Relaxed structures from a DFT study of interstitial N at the coincidence interface of Al3Sc(111) with N-terminated wurtzite AlN(000-1)

They can include metastable forms and reference structures, such as a clean host or a free molecule. Learned potentials proposed many of the starting structures, and made any amorphous part.

A slab (Al133N53Sc27, net moment 3.4 μB), relaxed in r2SCAN with the first 42 atoms held:
213
Lattice="11.5584 0 0 -5.7792 10.0099 0 0 0 37.7" pbc="T T F"
N 8.093 0.797 13.529
N -0.288 1.554 13.53
Al 9.463 2.091 13.466
N 9.018 3.924 13.533
N 5.02 0.044 13.587
N 2.839 2.342 13.647
N 5.932 3.157 13.574
N 0.586 4.606 13.583
N 3.678 5.422 13.57
N 6.767 6.238 13.65
N -1.651 6.96 13.588
N 1.432 7.695 13.643
N 4.521 8.515 13.576
N -3.883 9.276 13.588
Al 3.24 0.523 14.183
Al 6.345 1.363 14.18
Al 1.031 2.829 14.208
Al 4.173 3.673 14.19
Al 7.252 4.425 14.202
Al -1.172 5.153 14.186
Al 1.919 5.875 14.188
Al 4.947 6.727 14.184
Al -3.413 7.491 14.183
Al -0.34 8.261 14.179
Al 2.761 9.023 14.195
Al 5.872 9.765 14.184
Al -2.12 7.066 16.731
Al -3.563 9.593 16.725
Al -0.656 9.577 16.728
Al 6.552 2.018 16.8
Al 0.74 2.106 16.828
Sc 3.612 2.074 16.824
Al 5.075 4.538 16.765
Al 7.989 4.525 16.83
Al -0.712 4.599 16.801
Al 2.209 4.629 16.763
Sc 6.587 7.032 16.822
Sc 0.801 7.121 16.827
Al 3.72 7.064 16.758
Al 2.271 9.589 16.826
Al 5.16 9.605 16.795
Sc 9.444 2.069 16.915
N -3.416 7.463 4.056
N -3.418 7.444 5.15
N 4.959 6.712 6.448
N 3.269 0.583 6.483
N 7.242 4.352 6.503
N -1.203 5.111 6.516
N 1.853 5.93 6.546
N -0.297 8.264 6.465
N 5.859 9.812 6.519
N 6.346 1.286 6.586
N 1.023 2.809 6.607
N 4.147 3.652 6.551
N 2.806 9.026 6.561
Al 5.001 0.017 6.824
Al -0.331 1.577 6.84
N 9.444 2.099 6.824
Al 2.79 2.331 6.846
Al 5.964 3.062 6.848
Al 0.526 4.555 6.85
Al 4.628 8.489 6.838
Al 8.093 0.829 6.889
Al 8.997 3.918 6.855
Al 3.668 5.475 6.856
Al 6.48 5.903 6.911
Al -1.258 6.84 6.925
Al 1.421 7.773 6.852
Al -3.974 9.693 6.93
N 6.796 6.238 8.739
N 5.01 0.022 8.83
Al 9.461 2.087 8.834
N 2.84 2.354 8.814
N 5.879 3.136 8.815
N 0.59 4.68 8.815
N 3.664 5.412 8.802
N -1.685 6.98 8.756
N 1.467 7.713 8.795
N 4.527 8.497 8.805
N -3.868 9.246 8.758
N 8.106 0.758 8.899
N 9.003 3.906 8.933
N -0.299 1.565 8.951
Al 3.262 0.55 9.228
Al 6.316 1.319 9.208
Al 1.05 2.866 9.187
Al 7.228 4.411 9.228
Al -1.201 5.165 9.227
Al 4.992 6.725 9.233
Al -0.322 8.266 9.231
Al 5.878 9.759 9.219
Al 4.126 3.627 9.297
Al 1.901 5.933 9.294
Al -3.435 7.481 9.272
Al 2.78 8.989 9.297
N 3.222 0.543 11.186
N 6.314 1.339 11.167
N 1.063 2.868 11.167
N 4.128 3.636 11.214
N 7.203 4.45 11.173
N -1.176 5.2 11.167
N 1.906 5.938 11.211
N 5.011 6.707 11.175
N -3.432 7.473 11.19
N -0.321 8.242 11.184
N 2.765 8.977 11.21
N 5.911 9.735 11.162
Al -0.271 1.559 11.484
N 9.452 2.088 11.463
Al 9.004 3.941 11.513
Al 5.008 0.041 11.629
Al 8.075 0.777 11.551
Al 5.911 3.135 11.647
Al 0.581 4.634 11.649
Al 2.809 2.344 11.66
Al 3.682 5.425 11.657
Al 6.774 6.217 11.682
Al -1.645 6.963 11.661
Al 1.437 7.71 11.684
Al 4.554 8.5 11.653
Al -3.882 9.273 11.658
Sc 0.805 0.428 19.222
Al 3.675 0.388 19.168
Sc 6.567 0.367 19.219
Al 9.471 0.384 19.203
Al -0.662 2.932 19.206
Al 2.207 2.934 19.171
Al 5.119 2.895 19.151
Al 7.976 2.896 19.205
Sc -2.148 5.419 19.224
Al 0.766 5.408 19.151
Sc 3.67 5.41 19.224
Al 6.543 5.381 19.172
Al -3.547 7.925 19.17
Al -0.683 7.912 19.167
Al 2.255 7.909 19.17
Al 5.121 7.923 19.151
Al 5.113 1.232 21.549
Sc -2.107 8.744 21.549
Al -0.654 1.238 21.568
Al 2.225 1.242 21.558
Al 8.005 1.233 21.564
Al -2.115 3.748 21.57
Al 3.666 3.745 21.557
Sc 6.547 3.733 21.557
Sc 0.782 3.752 21.55
Al -3.56 6.241 21.564
Al -0.671 6.244 21.554
Al 2.234 6.241 21.557
Al 5.117 6.239 21.563
Al -4.993 8.748 21.56
Al 0.784 8.74 21.552
Sc 3.677 8.739 21.552
Al 0.779 2.071 23.921
Sc 3.671 2.074 23.915
Al 6.564 2.081 23.931
Sc 9.452 2.074 23.934
Al -0.664 4.571 23.931
Al 2.229 4.577 23.922
Al 5.114 4.578 23.923
Al 8.003 4.572 23.93
Al -2.111 7.071 23.918
Sc 0.784 7.077 23.912
Al 3.679 7.07 23.916
Sc 6.564 7.073 23.942
Al -3.557 9.578 23.91
Al -0.66 9.583 23.912
Al 2.231 9.583 23.923
Al 5.12 9.581 23.919
Sc 0.781 0.395 26.278
Al 3.665 0.387 26.254
Sc 6.569 0.419 26.253
Al 9.463 0.417 26.311
Al -0.681 2.895 26.318
Al 2.234 2.894 26.289
Al 5.125 2.93 26.283
Al 8.002 2.917 26.326
Sc -2.106 5.403 26.288
Al 0.786 5.419 26.278
Sc 3.675 5.414 26.297
Al 6.568 5.382 26.317
Al -3.541 7.906 26.307
Al -0.671 7.915 26.257
Al 2.243 7.915 26.265
Al 5.121 7.911 26.305
Al 4.998 1.309 28.487
Al 0.79 8.654 28.481
Sc 0.795 3.745 28.6
Al -0.645 6.255 28.639
Al 2.194 1.215 28.687
Al 8.142 1.334 28.684
Al 3.661 3.787 28.709
Al -3.539 6.205 28.681
Al 2.246 6.241 28.684
Al 5.109 6.225 28.693
Al -4.976 8.747 28.669
Sc 3.659 8.747 28.655
Sc -2.056 8.771 28.683
Al -0.659 1.234 28.785
Al -2.08 3.737 28.8
Sc 6.536 3.712 28.788
Al 6.391 0.341 30.502
Sc 3.807 2 30.959
Al -0.469 4.676 31.026
Al -2.127 6.826 30.953
Al 3.698 7.025 31.029
Sc 6.578 6.995 31.009
Sc 0.782 7.275 30.951
Al 5.254 9.571 30.977
Al 0.847 2.034 31.054
Al 4.91 4.648 31.139
Al -3.65 9.583 31.084
Al 2.224 4.589 31.156

A slab (Al133N53Sc27, net moment 6.4 μB), relaxed in r2SCAN with the first 42 atoms held:
213
Lattice="11.5584 0 0 -5.7792 10.0099 0 0 0 37.7" pbc="T T F"
N 8.093 0.797 13.529
N -0.288 1.554 13.53
Al 9.463 2.091 13.466
N 9.018 3.924 13.533
N 5.02 0.044 13.587
N 2.839 2.342 13.647
N 5.932 3.157 13.574
N 0.586 4.606 13.583
N 3.678 5.422 13.57
N 6.767 6.238 13.65
N -1.651 6.96 13.588
N 1.432 7.695 13.643
N 4.521 8.515 13.576
N -3.883 9.276 13.588
Al 3.24 0.523 14.183
Al 6.345 1.363 14.18
Al 1.031 2.829 14.208
Al 4.173 3.673 14.19
Al 7.252 4.425 14.202
Al -1.172 5.153 14.186
Al 1.919 5.875 14.188
Al 4.947 6.727 14.184
Al -3.413 7.491 14.183
Al -0.34 8.261 14.179
Al 2.761 9.023 14.195
Al 5.872 9.765 14.184
Al -2.12 7.066 16.731
Al -3.563 9.593 16.725
Al -0.656 9.577 16.728
Al 6.552 2.018 16.8
Al 0.74 2.106 16.828
Sc 3.612 2.074 16.824
Al 5.075 4.538 16.765
Al 7.989 4.525 16.83
Al -0.712 4.599 16.801
Al 2.209 4.629 16.763
Sc 6.587 7.032 16.822
Sc 0.801 7.121 16.827
Al 3.72 7.064 16.758
Al 2.271 9.589 16.826
Al 5.16 9.605 16.795
Sc 9.444 2.069 16.915
N 3.24 0.551 6.542
N 4.124 3.631 6.534
N 1.892 5.927 6.54
N 5.008 6.716 6.501
N -3.433 7.481 6.543
N -0.328 8.248 6.52
N 6.351 1.312 6.554
N 0.998 2.846 6.589
N 7.237 4.399 6.554
N -1.214 5.17 6.566
N 2.786 9.017 6.56
N 5.895 9.795 6.615
Al 5.07 0.016 6.836
N 9.461 2.09 6.814
Al 0.519 4.604 6.849
Al -1.601 6.952 6.843
Al 4.616 8.488 6.845
Al 8.087 0.833 6.874
Al -0.296 1.562 6.859
Al 2.733 2.363 6.863
Al 5.918 3.054 6.857
Al 9.06 3.91 6.875
Al 3.72 5.473 6.853
Al 6.728 6.217 6.851
Al 1.393 7.745 6.859
Al -3.929 9.295 6.878
N 4.981 0.037 8.81
Al 9.453 2.083 8.833
N 2.842 2.329 8.798
N 5.895 3.166 8.798
N 0.59 4.684 8.816
N 3.657 5.402 8.8
N 6.806 6.215 8.793
N -1.681 6.985 8.814
N 1.465 7.715 8.797
N 4.523 8.494 8.816
N -3.842 9.263 8.815
N 8.104 0.757 8.889
N 8.976 3.917 8.889
N -0.307 1.581 8.965
Al 6.319 1.327 9.183
Al 1.042 2.874 9.186
Al -1.202 5.192 9.195
Al 5 6.709 9.203
Al -0.334 8.254 9.205
Al 5.893 9.767 9.173
Al 3.244 0.541 9.295
Al 4.125 3.63 9.287
Al 7.218 4.434 9.29
Al 1.899 5.936 9.291
Al -3.424 7.479 9.295
Al 2.779 8.988 9.296
N 6.309 1.343 11.149
N 3.227 0.55 11.217
N 1.07 2.87 11.162
N 4.128 3.632 11.203
N 7.208 4.443 11.202
N -1.182 5.19 11.159
N 1.904 5.94 11.21
N 5.007 6.704 11.169
N -3.436 7.475 11.218
N -0.317 8.253 11.18
N 2.762 8.981 11.21
N 5.908 9.738 11.151
Al 8.073 0.78 11.543
Al -0.273 1.557 11.46
N 9.448 2.096 11.456
Al 5.014 0.041 11.64
Al 9.009 3.948 11.551
Al 0.578 4.636 11.643
Al -1.644 6.965 11.643
Al 4.556 8.501 11.639
Al 2.809 2.349 11.678
Al 5.908 3.131 11.656
Al 3.682 5.429 11.652
Al 6.768 6.224 11.681
Al 1.436 7.714 11.678
Al -3.891 9.273 11.656
Sc 0.806 0.429 19.222
Al 3.676 0.387 19.166
Sc 6.568 0.367 19.219
Al 9.471 0.385 19.204
Al -0.663 2.932 19.206
Al 2.207 2.934 19.17
Al 5.12 2.895 19.151
Al 7.978 2.896 19.207
Sc -2.146 5.419 19.224
Al 0.766 5.409 19.151
Sc 3.67 5.41 19.224
Al 6.545 5.381 19.173
Al -3.547 7.925 19.171
Al -0.682 7.911 19.168
Al 2.255 7.909 19.171
Al 5.122 7.923 19.152
Sc 0.783 3.752 21.548
Sc -2.106 8.744 21.549
Al -0.656 1.24 21.568
Al 2.227 1.243 21.556
Al 5.116 1.231 21.55
Al 8.007 1.233 21.566
Al -2.113 3.748 21.571
Al 3.668 3.745 21.555
Sc 6.549 3.733 21.557
Al -3.558 6.241 21.561
Al -0.671 6.243 21.556
Al 2.232 6.243 21.557
Al 5.118 6.241 21.562
Al -4.994 8.747 21.558
Al 0.786 8.74 21.554
Sc 3.676 8.74 21.561
Al 0.779 2.074 23.916
Sc 3.674 2.074 23.915
Al 6.568 2.077 23.931
Sc 9.451 2.071 23.943
Al -0.665 4.573 23.925
Al 2.23 4.58 23.919
Al 5.114 4.581 23.918
Al 8.01 4.574 23.92
Al -2.109 7.068 23.91
Sc 0.789 7.079 23.918
Al 3.683 7.078 23.926
Sc 6.564 7.073 23.937
Al -3.557 9.578 23.906
Al -0.653 9.582 23.91
Al 2.24 9.577 23.939
Al 5.118 9.577 23.928
Al 3.675 0.389 26.247
Sc 0.797 0.411 26.259
Sc 6.574 0.414 26.254
Al -0.684 2.901 26.317
Al 2.236 2.903 26.287
Al 5.131 2.926 26.283
Al 8.008 2.907 26.335
Sc -2.113 5.406 26.275
Al 0.78 5.425 26.275
Sc 3.666 5.404 26.279
Al 6.558 5.39 26.323
Al -3.557 7.908 26.307
Al -0.666 7.914 26.253
Al 2.266 7.918 26.309
Al 5.109 7.922 26.322
Al 9.473 0.398 26.359
Al 5.016 1.302 28.483
Al 0.814 8.653 28.499
Sc 0.794 3.773 28.599
Al 5.103 6.172 28.632
Al -0.693 6.253 28.619
Al -4.939 8.8 28.626
Sc -2.039 8.771 28.645
Al 2.217 1.238 28.684
Al -0.633 1.271 28.723
Al 8.164 1.314 28.703
Al 3.66 3.777 28.703
Al 2.225 6.244 28.69
Al 7.955 6.232 28.687
Al -2.089 3.738 28.769
Sc 6.548 3.69 28.78
Sc 3.732 8.717 28.931
Al 6.41 0.345 30.513
Al -2.283 6.878 30.943
Sc 0.607 7.247 30.944
Sc 3.833 1.991 30.96
Al -0.6 4.658 30.975
Sc 6.232 7.223 30.971
Al -3.572 9.555 31.047
Al 0.885 2.115 31.115
Al 4.9 4.62 31.09
Al 3.446 6.823 31.126
N 4.423 8.358 31.118
Al 5.323 9.92 31.058
Al 2.153 4.522 31.203

A slab (Al133N53Sc27, net moment 6.4 μB), relaxed in r2SCAN with the first 42 atoms held:
213
Lattice="11.5584 0 0 -5.7792 10.0099 0 0 0 37.7" pbc="T T F"
N 8.093 0.797 13.529
N -0.288 1.554 13.53
Al 9.463 2.091 13.466
N 9.018 3.924 13.533
N 5.02 0.044 13.587
N 2.839 2.342 13.647
N 5.932 3.157 13.574
N 0.586 4.606 13.583
N 3.678 5.422 13.57
N 6.767 6.238 13.65
N -1.651 6.96 13.588
N 1.432 7.695 13.643
N 4.521 8.515 13.576
N -3.883 9.276 13.588
Al 3.24 0.523 14.183
Al 6.345 1.363 14.18
Al 1.031 2.829 14.208
Al 4.173 3.673 14.19
Al 7.252 4.425 14.202
Al -1.172 5.153 14.186
Al 1.919 5.875 14.188
Al 4.947 6.727 14.184
Al -3.413 7.491 14.183
Al -0.34 8.261 14.179
Al 2.761 9.023 14.195
Al 5.872 9.765 14.184
Al -2.12 7.066 16.731
Al -3.563 9.593 16.725
Al -0.656 9.577 16.728
Al 6.552 2.018 16.8
Al 0.74 2.106 16.828
Sc 3.612 2.074 16.824
Al 5.075 4.538 16.765
Al 7.989 4.525 16.83
Al -0.712 4.599 16.801
Al 2.209 4.629 16.763
Sc 6.587 7.032 16.822
Sc 0.801 7.121 16.827
Al 3.72 7.064 16.758
Al 2.271 9.589 16.826
Al 5.16 9.605 16.795
Sc 9.444 2.069 16.915
N 3.24 0.551 6.542
N 4.124 3.631 6.534
N 1.892 5.927 6.54
N 5.008 6.716 6.501
N -3.433 7.481 6.542
N -0.328 8.248 6.52
N 6.351 1.312 6.553
N 0.998 2.846 6.589
N 7.237 4.399 6.554
N -1.213 5.17 6.567
N 2.786 9.017 6.56
N 5.895 9.795 6.614
Al 5.07 0.016 6.836
N 9.461 2.089 6.814
Al 0.519 4.604 6.849
Al -1.601 6.952 6.843
Al 4.616 8.488 6.845
Al 8.087 0.833 6.873
Al -0.296 1.562 6.859
Al 2.733 2.363 6.863
Al 5.918 3.054 6.857
Al 9.06 3.909 6.875
Al 3.721 5.473 6.853
Al 6.728 6.217 6.851
Al 1.394 7.744 6.859
Al -3.929 9.295 6.878
N 4.981 0.037 8.81
Al 9.453 2.083 8.832
N 2.842 2.329 8.798
N 5.895 3.166 8.798
N 0.591 4.684 8.816
N 3.657 5.402 8.8
N 6.806 6.215 8.793
N -1.682 6.985 8.815
N 1.465 7.715 8.797
N 4.523 8.494 8.816
N -3.842 9.263 8.815
N 8.104 0.757 8.889
N 8.976 3.916 8.889
N -0.307 1.581 8.965
Al 6.319 1.326 9.183
Al 1.042 2.874 9.187
Al -1.202 5.192 9.194
Al 5.001 6.709 9.203
Al -0.334 8.254 9.205
Al 5.893 9.767 9.173
Al 3.244 0.541 9.295
Al 4.125 3.63 9.287
Al 7.218 4.434 9.29
Al 1.899 5.936 9.291
Al -3.424 7.479 9.295
Al 2.779 8.988 9.296
N 6.309 1.343 11.149
N 3.227 0.55 11.217
N 1.07 2.87 11.162
N 4.128 3.632 11.203
N 7.208 4.443 11.202
N -1.181 5.19 11.159
N 1.904 5.939 11.21
N 5.007 6.704 11.169
N -3.436 7.475 11.218
N -0.317 8.253 11.18
N 2.762 8.981 11.209
N 5.908 9.738 11.151
Al 8.073 0.78 11.544
Al -0.273 1.557 11.461
N 9.449 2.096 11.456
Al 5.015 0.04 11.64
Al 9.009 3.947 11.55
Al 0.578 4.636 11.643
Al -1.644 6.965 11.642
Al 4.556 8.501 11.639
Al 2.809 2.349 11.678
Al 5.908 3.13 11.656
Al 3.682 5.429 11.652
Al 6.768 6.224 11.681
Al 1.436 7.714 11.678
Al -3.891 9.273 11.657
Al 5.122 7.922 19.149
Sc 0.805 0.429 19.222
Al 3.677 0.389 19.169
Sc 6.568 0.367 19.224
Al 9.471 0.385 19.202
Al -0.662 2.931 19.205
Al 2.208 2.932 19.172
Al 5.12 2.894 19.152
Al 7.976 2.896 19.206
Sc -2.147 5.418 19.225
Al 0.766 5.407 19.15
Sc 3.669 5.408 19.225
Al 6.543 5.381 19.172
Al -3.546 7.926 19.168
Al -0.682 7.912 19.167
Al 2.256 7.909 19.168
Sc 0.781 3.752 21.546
Sc -2.105 8.743 21.549
Sc 3.677 8.738 21.545
Al -0.655 1.238 21.568
Al 2.228 1.242 21.559
Al 5.117 1.23 21.556
Al 8.001 1.229 21.577
Al -2.116 3.745 21.573
Al 3.668 3.743 21.559
Sc 6.55 3.733 21.558
Al -3.558 6.241 21.558
Al -0.671 6.244 21.555
Al 2.233 6.241 21.557
Al 5.115 6.235 21.561
Al -4.993 8.749 21.554
Al 0.785 8.744 21.558
Al 0.788 2.074 23.914
Sc 3.678 2.074 23.923
Sc 9.451 2.077 23.945
Al -0.663 4.573 23.928
Al 2.234 4.581 23.913
Al 5.122 4.567 23.934
Al 7.999 4.564 23.941
Al -2.109 7.066 23.921
Sc 0.785 7.077 23.911
Al 3.678 7.074 23.914
Sc 6.564 7.067 23.917
Al -3.546 9.577 23.911
Al -0.654 9.583 23.923
Al 2.227 9.586 23.931
Al 5.122 9.581 23.909
Al 6.561 2.077 23.953
Sc 0.811 0.4 26.266
Al 3.683 0.402 26.265
Sc 6.55 0.41 26.329
Al 9.457 0.433 26.294
Al -0.659 2.895 26.312
Al 2.252 2.916 26.271
Al 5.096 2.904 26.343
Sc -2.107 5.387 26.296
Al 0.785 5.419 26.266
Sc 3.674 5.426 26.294
Al 6.555 5.381 26.314
Al -3.556 7.886 26.27
Al -0.659 7.903 26.26
Al 2.219 7.924 26.273
Al 5.137 7.911 26.253
Al 7.978 2.904 26.352
Sc 3.718 8.761 28.53
Al 2.204 1.281 28.647
Sc 0.805 3.767 28.58
Al -0.646 6.235 28.644
Sc -2.085 8.724 28.623
Al -4.999 8.774 28.636
Al -0.622 1.241 28.701
Al 3.651 3.833 28.702
Al -3.571 6.198 28.672
Al 2.249 6.274 28.684
Al 5.106 6.258 28.694
Al 0.828 8.75 28.651
Al 5.183 1.171 28.799
Al 8.076 1.275 28.829
Al -2.092 3.692 28.798
Sc 6.506 3.726 28.802
N 3.608 0.529 29.822
Al -2.179 6.776 30.906
Al 2.209 9.542 30.933
Sc 3.647 2.189 31.03
Al -0.535 4.605 31.022
Sc 6.569 7.132 30.994
Sc 0.711 7.164 31.002
Al -3.551 9.643 31
Al 5.133 9.682 30.959
Al 0.684 2.055 31.073
Al 2.179 4.703 31.115
Al 4.891 4.793 31.134
Al 3.643 7.188 31.058

A slab (Al133N52Sc27, net moment 6.4 μB), relaxed in r2SCAN with the first 42 atoms held:
212
Lattice="11.5584 0 0 -5.7792 10.0099 0 0 0 37.7" pbc="T T F"
N 8.093 0.797 13.529
N -0.288 1.554 13.53
Al 9.463 2.091 13.466
N 9.018 3.924 13.533
N 5.02 0.044 13.587
N 2.839 2.342 13.647
N 5.932 3.157 13.574
N 0.586 4.606 13.583
N 3.678 5.422 13.57
N 6.767 6.238 13.65
N -1.651 6.96 13.588
N 1.432 7.695 13.643
N 4.521 8.515 13.576
N -3.883 9.276 13.588
Al 3.24 0.523 14.183
Al 6.345 1.363 14.18
Al 1.031 2.829 14.208
Al 4.173 3.673 14.19
Al 7.252 4.425 14.202
Al -1.172 5.153 14.186
Al 1.919 5.875 14.188
Al 4.947 6.727 14.184
Al -3.413 7.491 14.183
Al -0.34 8.261 14.179
Al 2.761 9.023 14.195
Al 5.872 9.765 14.184
Al -2.12 7.066 16.731
Al -3.563 9.593 16.725
Al -0.656 9.577 16.728
Al 6.552 2.018 16.8
Al 0.74 2.106 16.828
Sc 3.612 2.074 16.824
Al 5.075 4.538 16.765
Al 7.989 4.525 16.83
Al -0.712 4.599 16.801
Al 2.209 4.629 16.763
Sc 6.587 7.032 16.822
Sc 0.801 7.121 16.827
Al 3.72 7.064 16.758
Al 2.271 9.589 16.826
Al 5.16 9.605 16.795
Sc 9.444 2.069 16.915
N 3.24 0.551 6.54
N 4.124 3.631 6.533
N 1.892 5.927 6.539
N 5.007 6.716 6.501
N -3.433 7.481 6.542
N -0.329 8.248 6.52
N 6.351 1.312 6.553
N 0.997 2.846 6.592
N 7.237 4.399 6.554
N -1.214 5.17 6.566
N 2.786 9.017 6.558
N 5.894 9.795 6.618
Al 5.069 0.016 6.835
N 9.461 2.09 6.814
Al 0.518 4.604 6.849
Al -1.602 6.952 6.842
Al 4.615 8.488 6.845
Al 8.087 0.833 6.873
Al -0.296 1.562 6.859
Al 2.732 2.363 6.863
Al 5.917 3.053 6.857
Al 9.059 3.909 6.875
Al 3.72 5.473 6.852
Al 6.728 6.217 6.851
Al 1.393 7.744 6.858
Al -3.929 9.295 6.878
N 4.981 0.037 8.81
Al 9.451 2.083 8.832
N 2.843 2.328 8.798
N 5.895 3.166 8.797
N 0.59 4.685 8.816
N 3.656 5.401 8.799
N 6.805 6.215 8.793
N -1.682 6.985 8.814
N 1.465 7.715 8.797
N 4.522 8.494 8.816
N -3.842 9.263 8.815
N 8.103 0.756 8.888
N 8.975 3.917 8.889
N -0.309 1.581 8.969
Al 6.318 1.326 9.183
Al 1.042 2.875 9.184
Al -1.202 5.192 9.195
Al 5 6.709 9.203
Al -0.335 8.254 9.205
Al 5.893 9.766 9.171
Al 3.244 0.541 9.297
Al 4.125 3.629 9.288
Al 7.218 4.434 9.29
Al 1.899 5.936 9.292
Al -3.425 7.479 9.295
Al 2.778 8.988 9.297
N 6.309 1.343 11.149
N 3.227 0.55 11.218
N 1.07 2.87 11.161
N 4.128 3.632 11.204
N 7.208 4.443 11.202
N -1.182 5.19 11.159
N 1.904 5.94 11.21
N 5.007 6.704 11.169
N -3.436 7.475 11.218
N -0.318 8.253 11.179
N 2.762 8.982 11.21
N 5.908 9.738 11.15
Al 8.073 0.78 11.545
Al -0.274 1.557 11.456
N 9.448 2.096 11.456
Al 5.014 0.04 11.64
Al 9.009 3.948 11.551
Al 0.577 4.636 11.643
Al -1.644 6.965 11.643
Al 4.556 8.501 11.639
Al 2.809 2.349 11.679
Al 5.908 3.13 11.657
Al 3.681 5.429 11.652
Al 6.768 6.224 11.681
Al 1.435 7.714 11.679
Al -3.892 9.273 11.657
Sc 0.806 0.429 19.222
Al 3.676 0.388 19.169
Sc 6.567 0.367 19.221
Al 9.47 0.384 19.201
Al -0.662 2.932 19.203
Al 2.207 2.933 19.17
Al 5.119 2.895 19.152
Al 7.974 2.897 19.204
Sc -2.147 5.419 19.225
Al 0.766 5.408 19.151
Sc 3.669 5.409 19.226
Al 6.543 5.382 19.172
Al -3.547 7.925 19.17
Al -0.683 7.912 19.168
Al 2.255 7.909 19.17
Al 5.121 7.923 19.151
Sc 0.781 3.752 21.545
Sc 3.677 8.738 21.547
Al -0.654 1.238 21.564
Al 2.228 1.242 21.558
Al 5.116 1.23 21.556
Al 8.001 1.229 21.569
Al -2.116 3.747 21.569
Al 3.668 3.743 21.559
Sc 6.548 3.735 21.557
Al -3.559 6.242 21.56
Al -0.67 6.245 21.557
Al 2.232 6.241 21.559
Al 5.115 6.237 21.563
Al -4.993 8.749 21.557
Sc -2.106 8.743 21.552
Al 0.784 8.742 21.559
Al 0.784 2.071 23.908
Sc 3.676 2.07 23.922
Al 6.562 2.078 23.943
Sc 9.449 2.075 23.926
Al -0.667 4.575 23.926
Al 2.233 4.578 23.916
Al 5.116 4.57 23.93
Al 8.001 4.57 23.937
Al -2.109 7.074 23.93
Sc 0.779 7.078 23.919
Al 3.674 7.072 23.919
Sc 6.566 7.072 23.927
Al -3.545 9.578 23.915
Al -0.659 9.583 23.928
Al 2.227 9.581 23.925
Al 5.12 9.581 23.909
Sc 0.794 0.399 26.255
Al 3.689 0.399 26.302
Sc 6.579 0.41 26.294
Al 9.459 0.43 26.292
Al -0.671 2.898 26.292
Al 2.239 2.897 26.268
Al 5.119 2.899 26.326
Al 7.994 2.91 26.329
Sc -2.109 5.401 26.292
Al 0.781 5.411 26.267
Sc 3.667 5.412 26.297
Al 6.556 5.386 26.305
Al -3.545 7.907 26.302
Al -0.664 7.924 26.299
Al 2.208 7.913 26.284
Al 5.128 7.907 26.262
Sc 3.691 8.743 28.537
Sc 0.798 3.741 28.566
Al -0.646 6.252 28.643
Al -0.64 1.233 28.685
Al 2.217 1.226 28.658
Al 5.163 1.228 28.683
Al 3.663 3.766 28.692
Al -3.588 6.227 28.651
Al 2.234 6.245 28.687
Al 5.087 6.238 28.686
Sc -2.1 8.748 28.719
Al -5.003 8.773 28.66
Al 0.794 8.807 28.7
Al 8.068 1.279 28.801
Al -2.097 3.705 28.783
Sc 6.529 3.748 28.77
Al -2.201 6.674 30.905
Al 0.754 2.054 31.013
Sc 3.697 2.062 30.969
Al -0.523 4.564 31.017
Sc 6.518 7.048 31.001
Sc 0.712 7.129 31.009
Al 2.29 9.507 31.023
Al 5.092 9.642 30.967
Al 2.178 4.569 31.131
Al 4.87 4.683 31.112
Al 3.615 7.092 31.062
Al -3.775 9.659 31.07
